DFT results

According to r²SCAN with half a core hole, an O atom (of a hydroxyl; neighbours Zn at 1.97 Å (which has 4 O), Zn at 2.06 Å (4 O), Ga at 2.10 Å (5 O); H at 0.984 Å; 0.98 Å from the defect) at interstitial H (charge +1; as a hydroxyl; nearest metals Zn at 2.3 Å, Zn at 2.5 Å, Ga at 2.7 Å, Ga at 3.0 Å and In at 3.0 Å) in amorphous InGaZnO4 (cooled at 270 K/ps) (1 eV broadening, energy scale calibrated to ZnO's measured peak) (remark: such values missed their lab check; a learned potential made the glass) has an onset of the O K-edge absorption (where the cross-section reaches 0.25 Mb) of 534.00 eV, a centroid of the O K-edge absorption (over 528 to 548 eV) of 540.23 eV, a peak energy of the O K-edge absorption (1st of 2 peaks) of 536.9 eV and a peak energy of the O K-edge absorption (2nd of 2 peaks) of 540.5 eV.